Computed values

Compound & Symmetry & Case & Method & Remark & Result \\
\hline
the gas-phase dissociation P(NMe2)2 → P(NMe2) + NMe2 & - & - & r2SCAN-D4//ωB97X-D3(BJ) & not checked against measurements & bond strength (BDE, 0 K) 2.63 eV \\
the reaction TaCl3* → TaCl2* + Cl* on Al-terminated Al3Ta(110) & - & - & harmonic transition-state theory on optB88-vdW//rev-vdW-DF2 & the same calculation in rev-vdW-DF2 missed its lab check on barriers & log10 of the forward rate coefficient in s⁻¹ at 200 °C 9.2; log10 of the forward rate coefficient in s⁻¹ at 300 °C 9.8; log10 of the forward rate coefficient in s⁻¹ at 400 °C 10.3; lg(k$_{rev}$/s⁻¹) at 300 °C, site-normalised, unit coverages 9.3; log10 of the reaction probability per gas-surface collision at 300 °C 0.0 \\
InGaZnO$_4$ & P2/m, monoclinic & Co incorporated on the Ga sublattice, Ga and Zn ordered in rows, charge 0, spin 2, about Cs symmetry, nucleus: In with 6 O at 2.16 to 2.24 Å, 3.66 Å from the atom with the most spin & PBEsol on HSE06 geometries & - & NQCC of ¹¹⁵In 185 MHz; spin-up minus spin-down electron count in the atom's Voronoi cell 0.001 electrons \\
near-interface Si DB (three Si back bonds) with extra F in Si$_2$N$_2$O/Si(001) & - & 1.0 Å from interface 2 on the Si side & r2SCAN & one site in one model; shallow levels aren't counted; a lower structure may be missing & most stable charge state over the full Si bandgap 0.00 e \\
a C dangling bond (backed by three Si) with added F near the interface of Al2O3 on 4H-SiC(0001) & - & 1.1 Å into the 4H-SiC from interface 2, the C face, (000-1), of 4H-SiC against Al2O3 & HSE06 & one site in one model; the site was built around H, so may be tight; a lower structure may be missing; the passivant also bonds to other atoms; not checked against measurements & binding energy (positive if bound) relative to interstitial F 4.8 Å into the 4H-SiC (Fermi level at the VBM of 4H-SiC) 3.40 eV \\
CO2 adsorbed on β-Si3N4(0001) with 6.0 NH2 and 6.0 NH per nm² & - & coverage 0.67 per nm², intact & r2SCAN+rVV10 & - & distortion energy of the surface on adsorption 0.02 eV; deformation energy of the adsorbate 0.00 eV; adsorbate-surface interaction energy E$_{int}$ at the adsorbed geometry -0.31 eV; nonlocal correlation contribution to the adsorption energy (dispersion) -0.14 eV; ΔE$_{ZPE}$ on adsorption 0.02 eV; harmonic wavenumber of the highest-frequency adsorbate mode 2402 cm⁻¹ \\
gaseous MoO(OMe)2 & - & name: dimethoxooxomolybdenum & ωB97X-D3(BJ) & a ground state's spin is unsure & net atomic charge of molybdenum in the Hirshfeld scheme 0.65 e; Hirshfeld partial charge on the terminal oxygen bound to the central molybdenum -0.37 e; Hirshfeld charge summed over the atoms of a single methoxo ligand -0.14 e \\
Bi$_4$I & C2/m, monoclinic & r²SCAN geometry, b < c < a setting & HSE06 + Boltzmann transport with a constant mean free path & not checked against measurements; without dispersion, so weakly bound layers or chains may lie too far apart & transverse orbital magnetoresistance Δρ/ρ at Bλ = 100 T nm (averaged over three axes) 4.5 %; transverse orbital magnetoresistance Δρ/ρ at Bλ = 1000 T nm (averaged over three axes) 98 %; longitudinal orbital magnetoresistance Δρ/ρ at Bℓ = 100 T nm, averaged over three axes 3.0 %; longitudinal orbital magnetoresistance Δρ/ρ at Bℓ = 1000 T nm, averaged over three axes 54 % \\